Relaxed structures from a DFT study of Cr on Si's site at the perfect 60° dislocation in Si (Fd-3m)

They can include metastable forms and reference structures, such as a clean host or a free molecule. Learned potentials proposed many of the starting structures, and made any amorphous part.

The defect in the dipole's cell (CrSi575, net moment 2 μB), relaxed in r2SCAN:
576
Lattice="18.2425 -18.9558 -1.0481 21.6862 18.9558 0.6063 0 0 15.3992" pbc="T T T"
Si 23.855 -0.382 -0.191
Si 26.006 0.463 -0.196
Si 17.627 -2.763 -0.064
Si 19.816 -16.202 0.016
Si 22.103 -15.402 0.026
Si 22.265 -5.917 0.048
Si 15.477 -3.6 0.006
Si 22.116 -3.55 -0.038
Si 24.323 -2.72 -0.018
Si 15.465 -15.428 0.081
Si 15.63 -13.076 0.143
Si 22.271 -13.033 0.074
Si 24.546 -12.269 0.113
Si 17.839 -12.248 0.094
Si 17.891 -9.888 0.11
Si 24.593 -9.873 0.108
Si 20.103 -9.082 0.083
Si 13.494 -6.841 0.148
Si 20.054 -6.717 0.051
Si 26.84 -6.646 0.119
Si 15.637 -5.955 0.088
Si 29.07 -3.31 0.145
Si 11.297 -3.178 0.144
Si 13.529 -9.163 0.179
Si 26.848 -9.072 0.166
Si 29.091 -5.762 0.182
Si 11.328 -9.906 0.345
Si 10.89 -0.929 0.332
Si 31.493 -2.645 0.373
Si 9.127 -6.143 0.484
Si 38.779 -0.426 0.525
Si 6.913 -6.786 0.605
Si 9.142 -3.857 0.589
Si 32.07 -0.311 0.57
Si 34.398 0.44 0.583
Si 4.986 -2.749 0.758
Cr 29.604 0.572 0.752
Si 34.917 2.762 0.755
Si 30.75 3.754 0.92
Si 33.001 6.736 0.888
Si 5.428 -0.413 0.974
Si 7.704 0.309 1.042
Si 1.133 0.411 0.98
Si 30.787 6.061 1.002
Si 8.397 2.618 1.135
Si 28.599 9.864 1.139
Si 28.673 2.775 1.205
Si 10.841 3.289 1.34
Si 10.84 5.743 1.295
Si 26.456 6.788 1.314
Si 13.086 9.06 1.313
Si 26.407 9.113 1.295
Si 24.303 13.06 1.348
Si 24.48 3.573 1.447
Si 17.678 5.911 1.427
Si 24.306 5.925 1.377
Si 13.094 6.634 1.357
Si 19.891 6.707 1.422
Si 19.837 9.07 1.397
Si 15.342 9.86 1.374
Si 22.049 9.873 1.371
Si 22.095 12.233 1.396
Si 15.388 12.256 1.378
Si 17.662 13.02 1.418
Si 24.454 15.413 1.422
Si 15.623 2.724 1.489
Si 22.324 2.748 1.52
Si 17.832 3.545 1.505
Si 17.823 15.389 1.473
Si 20.11 16.186 1.482
Si 13.975 -0.458 1.672
Si 20.549 -0.41 1.716
Si 27.438 -0.123 1.674
Si 16.115 0.387 1.657
Si 22.728 0.407 1.716
Si 18.761 -3.564 1.877
Si 25.575 -3.455 1.935
Si 14.376 -2.809 1.926
Si 20.946 -2.757 1.863
Si 16.513 -16.235 1.98
Si 18.753 -15.397 1.952
Si 18.929 -13.036 2.007
Si 21.169 -12.233 2
Si 21.225 -9.863 2.007
Si 16.799 -9.092 2.04
Si 23.464 -9.068 2.023
Si 16.741 -6.74 2.013
Si 23.434 -6.683 1.983
Si 18.926 -5.924 1.967
Si 25.67 -5.852 2.019
Si 12.363 -3.908 2.047
Si 27.816 -2.522 1.996
Si 14.581 -12.25 2.078
Si 14.615 -9.917 2.101
Si 27.974 -9.919 2.109
Si 30.227 -6.617 2.135
Si 12.433 -6.191 2.124
Si 32.517 -5.879 2.25
Si 10.233 -9.171 2.306
Si 32.633 -3.49 2.3
Si 10.228 -6.869 2.367
Si 34.979 -2.759 2.358
Si 8.121 -2.952 2.549
Si 35.47 -0.425 2.46
Si 37.749 0.385 2.462
Si 5.863 -5.966 2.552
Si 31.137 0.735 2.607
Si 5.935 -3.639 2.651
Si 33.966 3.639 2.714
Si 10.842 -0.898 2.777
Si 31.767 2.968 2.819
Si 34.062 5.962 2.791
Si 2.179 -0.4 2.905
Si 4.469 0.405 2.941
Si 8.563 -0.67 2.962
Si 4.948 2.742 2.998
Si 29.718 6.809 2.966
Si 29.697 9.115 3.03
Si 7.296 3.465 3.062
Si 7.419 5.857 3.094
Si 27.713 3.59 3.222
Si 27.584 5.946 3.18
Si 9.708 6.6 3.196
Si 11.963 9.904 3.219
Si 25.316 9.92 3.211
Si 12.148 2.624 3.32
Si 14.286 5.876 3.302
Si 16.521 6.691 3.339
Si 23.198 6.721 3.3
Si 16.482 9.071 3.308
Si 23.14 9.076 3.286
Si 18.72 9.859 3.322
Si 18.771 12.227 3.339
Si 25.346 12.25 3.256
Si 21.012 13.027 3.332
Si 18.999 2.748 3.448
Si 25.581 2.783 3.388
Si 14.396 3.493 3.378
Si 21.183 3.556 3.425
Si 21.012 5.914 3.35
Si 21.184 15.388 3.396
Si 23.428 16.218 3.374
Si 12.689 0.305 3.5
Si 17.226 -0.422 3.624
Si 23.981 -0.382 3.64
Si 19.391 0.401 3.61
Si 26.171 0.48 3.593
Si 22.12 -3.547 3.807
Si 17.638 -2.765 3.792
Si 24.336 -2.731 3.825
Si 19.816 -16.198 3.867
Si 15.481 -15.425 3.922
Si 22.1 -15.394 3.875
Si 22.272 -13.027 3.922
Si 17.845 -12.247 3.942
Si 20.105 -9.08 3.931
Si 20.056 -6.714 3.895
Si 15.642 -5.953 3.943
Si 22.27 -5.914 3.893
Si 15.491 -3.599 3.851
Si 11.218 -3 3.857
Si 15.636 -13.071 3.982
Si 24.546 -12.263 3.959
Si 17.893 -9.886 3.958
Si 24.596 -9.868 3.955
Si 26.851 -9.067 4.013
Si 26.846 -6.638 3.965
Si 29.097 -5.747 4.029
Si 29.095 -3.291 3.972
Si 13.545 -9.177 4.059
Si 13.514 -6.867 4.052
Si 11.339 -9.897 4.203
Si 31.526 -2.646 4.224
Si 9.135 -6.101 4.319
Si 32.188 -0.339 4.346
Si 6.921 -6.764 4.442
Si 9.133 -3.801 4.412
Si 38.787 -0.43 4.378
Si 34.479 0.41 4.402
Si 5.01 -2.749 4.624
Si 34.945 2.744 4.591
Si 33.016 6.753 4.749
Si 1.12 0.416 4.824
Si 30.797 3.809 4.801
Si 5.526 -0.424 4.864
Si 30.8 6.102 4.871
Si 7.872 0.289 4.979
Si 8.429 2.625 4.995
Si 28.602 9.881 4.976
Si 10.847 5.748 5.149
Si 26.452 6.803 5.071
Si 26.407 9.126 5.097
Si 10.856 3.297 5.199
Si 24.306 5.934 5.217
Si 13.098 6.636 5.207
Si 13.088 9.062 5.164
Si 19.836 9.071 5.247
Si 15.344 9.861 5.225
Si 22.05 9.875 5.218
Si 22.096 12.236 5.247
Si 15.391 12.254 5.231
Si 24.307 13.06 5.203
Si 15.612 2.725 5.334
Si 28.716 2.949 5.258
Si 24.46 3.582 5.294
Si 17.674 5.908 5.276
Si 19.888 6.706 5.271
Si 17.664 13.017 5.268
Si 17.829 15.384 5.324
Si 24.468 15.415 5.283
Si 20.111 16.184 5.331
Si 22.311 2.75 5.359
Si 17.828 3.54 5.352
Si 13.843 -0.502 5.494
Si 20.572 -0.41 5.536
Si 16.009 0.377 5.489
Si 22.744 0.41 5.51
Si 27.265 -0.317 5.636
Si 18.766 -3.567 5.729
Si 20.95 -2.758 5.71
Si 16.516 -16.231 5.831
Si 18.755 -15.401 5.807
Si 23.42 -6.701 5.833
Si 18.934 -5.926 5.816
Si 12.291 -3.735 5.811
Si 25.548 -3.503 5.786
Si 14.379 -2.809 5.762
Si 27.796 -2.633 5.849
Si 18.928 -13.04 5.859
Si 14.599 -12.269 5.931
Si 21.168 -12.238 5.852
Si 21.219 -9.869 5.858
Si 16.804 -9.091 5.89
Si 23.458 -9.081 5.872
Si 16.75 -6.737 5.863
Si 12.387 -6.059 5.941
Si 25.655 -5.885 5.871
Si 14.632 -9.944 5.96
Si 27.975 -9.914 5.958
Si 30.23 -6.61 5.984
Si 10.239 -9.14 6.149
Si 32.521 -5.879 6.105
Si 10.221 -6.838 6.208
Si 32.648 -3.492 6.152
Si 34.992 -2.762 6.212
Si 35.502 -0.431 6.313
Si 37.771 0.384 6.322
Si 31.398 0.655 6.296
Si 5.881 -5.962 6.404
Si 8.182 -2.952 6.421
Si 29.111 0.873 6.387
Si 5.978 -3.631 6.513
Si 34.007 3.634 6.553
Si 34.078 5.959 6.64
Si 2.153 -0.397 6.739
Si 31.823 2.945 6.65
Si 4.426 0.415 6.753
Si 4.946 2.746 6.84
Si 29.705 6.858 6.817
Si 8.762 -0.727 6.919
Si 7.295 3.479 6.902
Si 7.417 5.867 6.939
Si 29.699 9.156 6.877
Si 27.504 6.162 7.024
Si 9.707 6.606 7.044
Si 27.572 3.878 7.057
Si 23.203 6.728 7.146
Si 23.144 9.081 7.134
Si 11.963 9.909 7.069
Si 25.331 9.898 7.053
Si 25.363 12.237 7.101
Si 12.151 2.594 7.178
Si 25.557 2.791 7.225
Si 14.394 3.484 7.231
Si 14.283 5.869 7.154
Si 21.017 5.914 7.197
Si 16.518 6.687 7.19
Si 16.48 9.068 7.159
Si 18.719 9.857 7.173
Si 18.768 12.226 7.192
Si 21.008 13.025 7.182
Si 21.175 15.386 7.246
Si 23.413 16.219 7.219
Si 18.997 2.748 7.295
Si 21.181 3.554 7.273
Si 17.224 -0.418 7.433
Si 12.751 0.279 7.423
Si 19.401 0.4 7.43
Si 23.826 -0.401 7.49
Si 25.967 0.442 7.461
Si 17.629 -2.759 7.633
Si 19.822 -16.203 7.722
Si 22.107 -15.403 7.729
Si 20.051 -6.72 7.749
Si 22.262 -5.923 7.745
Si 15.479 -3.594 7.705
Si 22.108 -3.558 7.658
Si 24.316 -2.737 7.672
Si 15.485 -15.43 7.779
Si 15.639 -13.078 7.842
Si 22.273 -13.034 7.775
Si 24.547 -12.27 7.813
Si 17.845 -12.248 7.794
Si 17.892 -9.888 7.809
Si 24.594 -9.874 7.808
Si 20.103 -9.083 7.782
Si 13.501 -6.827 7.846
Si 26.843 -6.647 7.818
Si 15.643 -5.947 7.786
Si 29.094 -3.304 7.835
Si 11.297 -3.175 7.843
Si 13.542 -9.145 7.877
Si 26.85 -9.073 7.865
Si 29.096 -5.758 7.885
Si 11.342 -9.874 8.044
Si 10.888 -0.927 8.031
Si 31.533 -2.635 8.068
Si 9.127 -6.138 8.183
Si 38.793 -0.429 8.249
Si 32.225 -0.326 8.217
Si 6.912 -6.779 8.303
Si 9.142 -3.853 8.288
Si 34.499 0.4 8.255
Si 34.953 2.735 8.443
Si 4.985 -2.751 8.458
Si 30.799 3.85 8.598
Si 33.027 6.777 8.584
Si 5.423 -0.414 8.675
Si 7.7 0.308 8.742
Si 1.141 0.409 8.694
Si 30.812 6.136 8.699
Si 29.039 0.917 8.84
Si 8.395 2.618 8.834
Si 28.595 9.873 8.838
Si 28.635 3.169 8.962
Si 10.841 3.289 9.04
Si 10.84 5.743 8.994
Si 26.426 6.835 8.988
Si 13.087 9.06 9.013
Si 26.392 9.147 8.983
Si 24.305 13.054 9.043
Si 24.447 3.583 9.14
Si 17.679 5.912 9.125
Si 24.292 5.937 9.073
Si 13.094 6.633 9.056
Si 19.892 6.708 9.119
Si 19.838 9.072 9.096
Si 15.344 9.858 9.078
Si 22.05 9.876 9.067
Si 22.095 12.235 9.095
Si 15.391 12.251 9.085
Si 17.664 13.017 9.124
Si 24.453 15.409 9.121
Si 15.625 2.725 9.187
Si 22.299 2.75 9.215
Si 17.833 3.546 9.202
Si 17.83 15.385 9.185
Si 20.114 16.184 9.19
Si 13.978 -0.456 9.37
Si 20.527 -0.414 9.405
Si 27.173 -0.295 9.417
Si 16.119 0.389 9.354
Si 22.698 0.406 9.397
Si 18.756 -3.567 9.575
Si 25.539 -3.496 9.633
Si 14.378 -2.805 9.625
Si 20.94 -2.76 9.56
Si 16.516 -16.238 9.684
Si 18.754 -15.4 9.656
Si 18.927 -13.039 9.709
Si 21.167 -12.238 9.7
Si 21.219 -9.87 9.708
Si 16.797 -9.096 9.739
Si 23.457 -9.08 9.722
Si 16.739 -6.742 9.712
Si 23.419 -6.7 9.683
Si 18.923 -5.927 9.666
Si 25.653 -5.882 9.718
Si 12.364 -3.902 9.747
Si 27.779 -2.606 9.688
Si 14.577 -12.258 9.773
Si 14.613 -9.921 9.799
Si 27.973 -9.922 9.809
Si 30.226 -6.622 9.836
Si 12.436 -6.184 9.824
Si 10.238 -9.156 10.006
Si 32.514 -5.881 9.956
Si 32.628 -3.492 10.002
Si 31.134 0.717 10.017
Si 10.23 -6.857 10.068
Si 34.974 -2.761 10.067
Si 8.122 -2.951 10.25
Si 35.463 -0.427 10.188
Si 37.744 0.382 10.187
Si 5.864 -5.966 10.255
Si 5.936 -3.639 10.352
Si 33.956 3.619 10.377
Si 10.844 -0.896 10.477
Si 31.753 2.941 10.466
Si 34.057 5.95 10.479
Si 2.178 -0.404 10.618
Si 4.468 0.403 10.648
Si 8.565 -0.669 10.662
Si 4.948 2.74 10.702
Si 29.717 6.836 10.669
Si 29.699 9.137 10.733
Si 7.296 3.463 10.763
Si 7.418 5.855 10.794
Si 27.599 3.783 10.943
Si 27.533 6.093 10.895
Si 9.708 6.598 10.896
Si 11.962 9.9 10.92
Si 25.313 9.924 10.919
Si 12.15 2.624 11.019
Si 14.287 5.876 11.001
Si 16.523 6.689 11.04
Si 23.192 6.728 11.002
Si 16.484 9.069 11.011
Si 23.137 9.081 10.986
Si 18.723 9.857 11.025
Si 18.773 12.226 11.045
Si 25.346 12.252 10.959
Si 21.014 13.026 11.036
Si 18.993 2.748 11.15
Si 25.54 2.8 11.079
Si 14.398 3.493 11.078
Si 21.176 3.557 11.129
Si 21.008 5.916 11.051
Si 21.184 15.387 11.104
Si 23.429 16.212 11.079
Si 12.692 0.305 11.199
Si 17.225 -0.421 11.324
Si 23.885 -0.391 11.345
Si 19.39 0.402 11.312
Si 26.038 0.482 11.315
Si 22.106 -3.554 11.508
Si 17.638 -2.764 11.492
Si 24.318 -2.735 11.525
Si 19.812 -16.201 11.572
Si 15.459 -15.431 11.613
Si 22.097 -15.397 11.578
Si 22.268 -13.03 11.624
Si 17.837 -12.251 11.641
Si 20.1 -9.085 11.631
Si 20.049 -6.719 11.596
Si 15.644 -5.952 11.643
Si 22.262 -5.921 11.594
Si 15.491 -3.598 11.551
Si 11.219 -2.997 11.558
Si 15.626 -13.076 11.68
Si 24.543 -12.268 11.66
Si 17.888 -9.89 11.658
Si 24.59 -9.875 11.656
Si 26.846 -9.077 11.714
Si 26.833 -6.652 11.667
Si 29.083 -5.768 11.729
Si 29.063 -3.321 11.675
Si 13.548 -9.174 11.757
Si 13.515 -6.865 11.751
Si 11.343 -9.89 11.899
Si 31.473 -2.652 11.91
Si 9.136 -6.098 12.022
Si 31.967 -0.308 11.985
Si 6.923 -6.762 12.147
Si 9.134 -3.799 12.113
Si 38.769 -0.429 12.101
Si 34.34 0.42 12.078
Si 5.012 -2.751 12.326
Si 34.914 2.737 12.273
Si 33.024 6.761 12.438
Si 1.11 0.415 12.537
Si 30.828 3.819 12.463
Si 5.531 -0.425 12.566
Si 30.812 6.111 12.559
Si 7.876 0.288 12.68
Si 8.431 2.624 12.696
Si 28.603 9.884 12.686
Si 10.847 5.747 12.849
Si 26.433 6.839 12.824
Si 26.4 9.153 12.824
Si 28.692 3.11 12.856
Si 10.857 3.297 12.899
Si 24.296 5.944 12.921
Si 13.099 6.634 12.907
Si 13.088 9.059 12.864
Si 15.344 9.86 12.927
Si 22.051 9.873 12.923
Si 22.098 12.233 12.95
Si 15.389 12.254 12.934
Si 24.309 13.056 12.911
Si 15.613 2.724 13.037
Si 24.449 3.593 13.002
Si 17.676 5.906 12.979
Si 19.889 6.704 12.976
Si 19.838 9.068 12.95
Si 17.662 13.018 12.973
Si 17.819 15.387 13.034
Si 24.471 15.411 12.987
Si 20.104 16.184 13.038
Si 22.304 2.753 13.066
Si 17.829 3.538 13.056
Si 13.844 -0.503 13.195
Si 20.558 -0.41 13.25
Si 16.012 0.376 13.192
Si 22.723 0.413 13.241
Si 27.158 -0.328 13.296
Si 18.765 -3.569 13.431
Si 20.948 -2.757 13.415
Si 16.488 -16.232 13.529
Si 18.738 -15.403 13.505
Si 23.416 -6.701 13.534
Si 18.932 -5.927 13.518
Si 12.291 -3.737 13.511
Si 25.535 -3.498 13.488
Si 14.379 -2.811 13.463
Si 27.781 -2.628 13.547
Si 18.92 -13.042 13.558
Si 14.59 -12.273 13.629
Si 21.162 -12.24 13.551
Si 21.216 -9.871 13.558
Si 16.801 -9.094 13.591
Si 23.455 -9.082 13.573
Si 16.748 -6.739 13.564
Si 12.387 -6.063 13.641
Si 25.65 -5.884 13.571
Si 14.628 -9.947 13.66
Si 27.973 -9.917 13.659
Si 30.224 -6.617 13.683
Si 10.24 -9.147 13.849
Si 32.509 -5.871 13.8
Si 32.616 -3.476 13.844
Si 28.928 1.026 13.816
Si 10.221 -6.844 13.909
Si 34.959 -2.751 13.912
Si 35.377 -0.405 14.009
Si 37.697 0.391 14.023
Si 31.268 0.709 14.012
Si 5.882 -5.962 14.108
Si 8.184 -2.952 14.123
Si 5.981 -3.631 14.215
Si 33.993 3.63 14.236
Si 34.068 5.955 14.335
Si 2.16 -0.398 14.438
Si 31.801 2.967 14.351
Si 4.431 0.415 14.452
Si 4.947 2.746 14.541
Si 29.714 6.839 14.52
Si 8.765 -0.728 14.62
Si 7.296 3.479 14.602
Si 7.417 5.866 14.639
Si 29.704 9.141 14.58
Si 27.521 6.126 14.742
Si 9.707 6.605 14.744
Si 27.626 3.83 14.816
Si 23.145 9.079 14.839
Si 11.962 9.904 14.768
Si 25.331 9.9 14.78
Si 25.364 12.238 14.815
Si 12.152 2.593 14.879
Si 25.576 2.795 14.91
Si 14.393 3.483 14.932
Si 14.283 5.868 14.854
Si 21.018 5.912 14.903
Si 16.518 6.685 14.891
Si 23.204 6.725 14.857
Si 16.48 9.065 14.859
Si 18.718 9.855 14.874
Si 18.769 12.223 14.891
Si 21.008 13.023 14.883
Si 21.177 15.383 14.946
Si 23.414 16.219 14.919
Si 19 2.746 15.001
Si 21.185 3.552 14.984
Si 17.223 -0.42 15.14
Si 12.751 0.278 15.124
Si 19.4 0.399 15.145
